First-principles data

reaction Ru(acac)3* → Ru(acac)2* + acac* on Ru(0001) precovered with 0.6 acac per nm², 1.59 nm² cell, acac: acetylacetonate by harmonic transition-state theory on optB88-vdW//rev-vdW-DF2 (remark: the same calculation in rev-vdW-DF2 missed its lab check on clean surfaces' barriers; the barrier may be too high, as the path starts above the reactants' lowest state; DFT didn't follow the whole path; may be too fast, as any rise to the separated fragments isn't counted) => decadic logarithm of the forward rate coefficient in s⁻¹ at 200 °C 2.1, decadic logarithm of the forward rate coefficient in s⁻¹ at 300 °C 4.0, decadic logarithm of the forward rate coefficient in s⁻¹ at 400 °C 5.3
elementary step NH3* → NH2* + H* on F-covered Mo(110) with 7.1 preadsorbed F atoms per nm², 1.12 nm² cell by harmonic transition-state theory on r2SCAN+rVV10//rev-vdW-DF2 (remark: the same calculation in rev-vdW-DF2 missed its lab check on clean surfaces' barriers; the barrier may be too high, as the path starts above the reactants' lowest state; the layer rearranges into a higher form than its reference, and a lower one may exist) => decadic logarithm of the forward rate coefficient in s⁻¹ at 200 °C 4.7, decadic logarithm of the forward rate coefficient in s⁻¹ at 300 °C 6.1, decadic logarithm of the forward rate coefficient in s⁻¹ at 400 °C 7.1, log₁₀(k_−1/s⁻¹), reverse step, per site with θ = 1 for each reacting adsorbate, T = 300 °C 1.2